Computed values

[r²SCANh] Cd15SnGe16N32 (P1): magnetization M = 0.0 μB per atom
[r2SCAN meta-GGA] Al1 Fe10 (I4/mmm): bulk modulus B = 166 GPa
[HSE06 hybrid DFT] Ga1 Li1 N2 Sr1 (P21/c): calculated Eg = 3.1 eV
[r2SCAN meta-GGA] Cr1 O6 Sc3 (R-3), (12-32) slab: specific surface energy = 1.7 J m-2
[r2SCAN meta-GGA] LiMg2Ni3Al2 (P4/mmm): average volume per atom = 14 Å^3/atom
[r2SCAN meta-GGA] C2 Nd24 O35 (P-1), neutral Nd vacancy, neodymium-rich environment: E_f = 7.9 eV
[r²SCAN+rVV10] K3SrTeBr3 (P4/mmm), (001) surface (remark: from the mean of two faces 0.3 eV apart): VBM depth below vacuum (semi-local functional) = 3.74 eV, χ (semilocal DFT) = 0.96 eV
[r2SCAN meta-GGA] Ba1 Hf1 N2 (Pna21): bulk modulus B = 88 GPa
[r²SCAN+rVV10] Cl5 Cs3 Mg1 (I4/mcm): volumetric mass density = 3.28 g/cc, decomposition energy (negative if stable) = 17 meV per atom, E_coh = 3.52 eV atom⁻¹
[r2SCAN meta-GGA] LiAl(PO4)F (P-1): ΔEf = -3.0 eV atom⁻¹
[r2SCAN meta-GGA] Al2 Dy5 Lu3 Os2 (F-43m): ΔEf = -0.3 eV atom⁻¹
[r²SCANh] Os2 Se1 Te3 (P21): average volume per atom = 21 Å^3/atom
[r2SCAN meta-GGA] Co1 Ge2 Yb1 (Cmcm): calculated Eg = 0.0 eV
[r2SCAN meta-GGA] PrCoGe (P4/nmm), face: (0 0 1): Wulff-shape surface energy Σγ_hkl A_hkl/ΣA_hkl = 0.89 J m-2, flatness of the Wulff construction = 2.18, degree of elongation of the equilibrium particle shape = 1, E_f of a 5 nm nanoparticle = -0.416 eV atom⁻¹
[r2SCAN meta-GGA] Mg2 Zn1 (I4/mcm): bulk modulus B = 51 GPa
[r2SCAN meta-GGA] ScAl2 (P6/mmm): bulk modulus B = 90 GPa
[r2SCAN meta-GGA] Hf9 N24 Ta7 (R3), (40-41) slab: specific surface energy = 1.4 J m-2
[HSE06 hybrid DFT] Bi12 O36 Sc10 Sr1 Zr1 (P1): calculated Eg = 3.5 eV
[DFT (PBEsol)] Ac3 O4 (P-3m1): volumetric mass density = 8.79 g/cc, decomposition energy (negative if stable) = 28 meV per atom, N(EF) = 0.13 per eV per atom
[r²SCAN+rVV10, with faces that a learned potential relaxed and DFT didn't] K2 Pt1 Sb2 (Cmcm): E_form of a 5 nm particle from MLFF-relaxed slabs not re-relaxed in DFT = -0.451 eV atom⁻¹
[r²SCANh] La9 O21 Po1 Ta2 (P1): calculated Eg = 2.1 eV
[r2SCAN meta-GGA] B6 Ni9 Ra2 (R-3c): magnetization M = 0.0 μB per atom
[r2SCAN meta-GGA] P7 U4 Zr4 (R3m): average volume per atom = 21 Å^3/atom
[r²SCAN+U] Ni1 O24 Ti11 (P2): G-modulus = 101 GPa, E-modulus = 264 GPa
[r²SCAN+rVV10] Ag1 Bi1 Pd1 (P63/mmc): ΔEf = -0.1 eV atom⁻¹
[r2SCAN meta-GGA] C18 In1 Si17 Ta36 (P-6m2): volumetric mass density = 12.23 g/cc, decomposition energy (negative if stable) = 84 meV per atom, E_coh = 7.57 eV atom⁻¹, N(EF) = 0.29 per eV per atom
[r2SCAN meta-GGA] Ge16 Mn1 Mo1 O48 Si6 (P1), (101) slab (remark: may be polar): specific surface energy = 1.1 J m-2
[r2SCAN meta-GGA] Zr3Sb (I-4): bulk modulus B = 110 GPa
[r2SCAN meta-GGA] Al1 Be1 Co2 (Fm-3m): volumetric mass density = 6.39 g/cc, decomposition energy (negative if stable) = 42 meV per atom, E_coh = 4.53 eV atom⁻¹, N(EF) = 0.33 per eV per atom
[HSE06 hybrid DFT] Ge1 Mg2 Se4 (I-4): calculated min. direct gap = 2.61 eV, calculated band gap in the presence of spin-orbit coupling = 2.48 eV; vs expt.: Ge1 Mg2 Se4 (orthorhombic, Pnma): band gap 2.02 eV (single crystal)
[r2SCAN meta-GGA] Fe13 Pt3 (Amm2), (001) slab: specific surface energy = 2.2 J m-2
[r2SCAN meta-GGA] Hf2 N9 Ta4 W2 (Amm2): average volume per atom = 12 Å^3/atom